Calculated properties

Formula	Symmetry	Case	Functional	Remark	Result	observed
Ni4AuIn	C2/m	-	vdW-DF-C09	-	volume 13.1 Å³ per atom	-
ZnSnSb2	I-42d	+3% uniaxial strain along [100], other dimensions held	BEEF-vdW	-	calculated band gap 0.00 eV	unstrained ZnSnSb2 (chalcopyrite, I-42d): band gap = 0.4 eV
Zn<sub>4</sub>NiPtScLa	Amm2	-	DFT (r2SCAN)	-	calculated band gap 0.00 eV	-
ordered Mg<sub>0.4</sub>Cd<sub>0.4</sub>Zn<sub>0.2</sub>Se	Imm2	-	DFT (PBEsol)	-	formation energy -0.83 eV per atom	-
EuFCl	P4/nmm	+1% uniaxial strain along [001]	r2SCANh	-	largest spin moment on one atom 6.624 μB	-
SnZrSe<sub>2</sub>Te<sub>2</sub>	P2/m	-	rVV10	without LO-TO splitting	highest zone-center phonon 210 cm⁻¹	-
MgHgTe2	Pmn21	+0.75% uniaxial strain along [010]	vdW-DF2	-	hole mass (harmonic mean over directions) 0.418 m_e	-
AlVO<sub>3</sub>	P6<sub>3</sub>/mmc	spins parallel	hybrid DFT (HSE06)	-	largest spin moment on one atom 1.872 μB	-